First-principles data

NaEu2Te3 (C2/c) | r2SCAN+rVV10 | density of states at the Fermi level: 1.02 per eV per atom